compound; system; method; remark; isotropic component of the ⁶⁹Ga hyperfine coupling tensor [MHz]; ⁶⁹Ga hyperfine tensor principal component with the smallest absolute value [MHz]; principal value of A(⁶⁹Ga) with the second-largest magnitude [MHz]; largest-magnitude principal value of the ⁶⁹Ga hyperfine tensor [MHz]
amorphous oxide of Ga and Zn in the atomic ratio 2:1; "Ga atom (neighbours O at 1.82, 1.84, 1.88 and 1.89 Å; nearest metal Zn at 3.06 Å; 4.66 Å from the defect) at an O vacancy (charge +1; the missing O was bonded to 2 Ga and 2 Zn; nearest metals Ga at 1.8 Å, Ga at 2.0 Å, Zn at 2.5 Å, Zn at 2.5 Å and Zn at 2.8 Å)"; LAK on r2SCAN geometries; "not checked against measurements; a learned potential made the glass; the isotropic part lacks core polarization; this form is never the stable one in HSE06"; 28.4; 27.5; 27.6; 30.2